{"formula": "InGaZnO4", "sg": "P2/m", "case": "S on O's site, with its cations ordered, on the O site with 1 Ga + 3 In neighbours at a mean 2.15 Å, net spin 1 μB at charge +1 and 0 μB at charge 0, in a metastable form at charge +1", "xc": "HSE06", "remark": "one charge is never the lowest (negative U); from an extrapolated curve; such values missed their lab check", "relaxation energy in charge state +1, from the equilibrium geometry of charge state 0 [eV]": 0.71, "Huang–Rhys factor on the q = +1 potential energy surface, starting from the q = 0 structure": 24}
{"formula": "gallium nitride", "case": "complex formed by a silicon-for-gallium substitution and the nitrogen vacancy, net spin 0 μB at charge +2 and 1 μB at charge +1", "xc": "r²SCAN", "remark": "the pair isn't bound at some charges; such values missed their lab check", "relaxation energy in charge state +2, from the equilibrium geometry of charge state +1 [eV]": 0.61, "Huang–Rhys factor on the q = +2 potential energy surface, starting from the q = +1 structure": 20, "effective vibrational energy ħΩ of the charge +2 state along the +2/+1 configuration coordinate [meV]": 26, "relaxation energy in charge state +1, from the equilibrium geometry of charge state +2 [eV]": 0.62, "Huang–Rhys factor on the q = +1 potential energy surface, starting from the q = +2 structure": 19, "effective vibrational energy ħΩ of the charge +1 state along the +2/+1 configuration coordinate [meV]": 27}
{"formula": "silicon", "case": "nitrogen at an interstitial site, net spin 1 μB at charge 0 and 0 μB at charge -1, in a metastable form at charge -1", "xc": "r²SCAN", "remark": "one charge would lose its carrier to a band; such values missed their lab check", "relaxation energy in charge state 0, from the equilibrium geometry of charge state -1 [eV]": 0.16, "Huang–Rhys factor on the q = 0 potential energy surface, starting from the q = -1 structure": 8.6, "effective vibrational energy ħΩ of the charge 0 state along the 0/-1 configuration coordinate [meV]": 19, "relaxation energy in charge state -1, from the equilibrium geometry of charge state 0 [eV]": 0.10, "Huang–Rhys factor on the q = -1 potential energy surface, starting from the q = 0 structure": 6.6, "effective vibrational energy ħΩ of the charge -1 state along the 0/-1 configuration coordinate [meV]": 15}
{"formula": "monoclinic HfO2", "sg": "P21/c", "case": "Au on Hf's site, net spin 0 μB at charge -3 and 1 μB at charge -4", "xc": "DD-r2SCAN", "remark": "it has rearranged away from the named sites; one charge is never the lowest (negative U); from an extrapolated curve; such values missed their lab check", "relaxation energy in charge state -4, from the equilibrium geometry of charge state -3 [eV]": 1.38, "Huang–Rhys factor on the q = -4 potential energy surface, starting from the q = -3 structure": 63}
{"formula": "beta-silicon nitride", "case": "antimony-for-nitrogen substitution, on the N site with 3 Si neighbours at a mean 1.74 Å, net spin 0 μB at charge -2 and 1 μB at charge -3", "xc": "HSE06", "remark": "it has rearranged away from the named sites; one charge is never the lowest (negative U); such values missed their lab check", "relaxation energy in charge state -2, from the equilibrium geometry of charge state -3 [eV]": 1.10, "Huang–Rhys factor on the q = -2 potential energy surface, starting from the q = -3 structure": 40, "effective vibrational energy ħΩ of the charge -2 state along the -2/-3 configuration coordinate [meV]": 23, "relaxation energy in charge state -3, from the equilibrium geometry of charge state -2 [eV]": 0.87, "Huang–Rhys factor on the q = -3 potential energy surface, starting from the q = -2 structure": 29, "effective vibrational energy ħΩ of the charge -3 state along the -2/-3 configuration coordinate [meV]": 24}
{"formula": "α-alumina", "sg": "R-3c", "case": "yttrium-for-aluminum substitution, net spin 1 μB at charge +1 and 0 μB at charge 0", "xc": "DD-r2SCAN", "remark": "such values missed their lab check", "relaxation energy in charge state +1, from the equilibrium geometry of charge state 0 [eV]": 1.45, "Huang–Rhys factor on the q = +1 potential energy surface, starting from the q = 0 structure": 25, "effective vibrational energy ħΩ of the charge +1 state along the +1/0 configuration coordinate [meV]": 49, "relaxation energy in charge state 0, from the equilibrium geometry of charge state +1 [eV]": 1.91, "Huang–Rhys factor on the q = 0 potential energy surface, starting from the q = +1 structure": 31, "effective vibrational energy ħΩ of the charge 0 state along the +1/0 configuration coordinate [meV]": 55}
{"formula": "beta-gallium oxide", "case": "carbon at an interstitial site, net spin 0 μB at charge +4 and 1 μB at charge +3", "xc": "HISS", "remark": "one charge is never the lowest (negative U); from an extrapolated curve; such values missed their lab check", "relaxation energy in charge state +3, from the equilibrium geometry of charge state +4 [eV]": 2.04, "Huang–Rhys factor on the q = +3 potential energy surface, starting from the q = +4 structure": 41}
{"formula": "alpha-quartz silica", "case": "cadmium-for-silicon substitution, net spin 1 μB at charge +1 and 0 μB at charge 0", "xc": "HISS", "remark": "it has rearranged away from the named sites; the same atoms are lower as another defect; such values missed their lab check", "relaxation energy in charge state +1, from the equilibrium geometry of charge state 0 [eV]": 1.53, "Huang–Rhys factor on the q = +1 potential energy surface, starting from the q = 0 structure": 59, "effective vibrational energy ħΩ of the charge +1 state along the +1/0 configuration coordinate [meV]": 22, "relaxation energy in charge state 0, from the equilibrium geometry of charge state +1 [eV]": 1.70, "Huang–Rhys factor on the q = 0 potential energy surface, starting from the q = +1 structure": 54, "effective vibrational energy ħΩ of the charge 0 state along the +1/0 configuration coordinate [meV]": 27}